First-principles data

r2SCAN meta-GGA gives EuSrO₂ (#166) a formation energy from the elements of -3.0 eV/atom. DFT (PBE) gives BaPtGe3 (I4mm) a formation energy from the elements of -0.7 eV/atom. r2SCAN meta-GGA predicts that LaPtGe (Pnma) (no spin) has a formation energy from the elements of -1.1 eV/atom. r2SCAN meta-GGA gives Ti(SO3)(SO4) (P3) a formation energy from the elements of -1.9 eV/atom. r2SCAN meta-GGA predicts that scheelite-type cesium perrhenate has a formation energy from the elements of -2.1 eV/atom. In experiments on CsReO4 (Pnma), the formation enthalpy is -1076 kJ/mol (298 K). r2SCAN meta-GGA predicts that Ga₃V₂Ti₃ (#193) has a formation energy from the elements of -0.5 eV/atom. r2SCAN meta-GGA predicts that γ0-lithium magnesium orthosilicate has a formation energy from the elements of -2.8 eV/atom. r2SCAN+rVV10 predicts that Lu₄C₂PI (#187) has a formation energy from the elements of -1.0 eV/atom.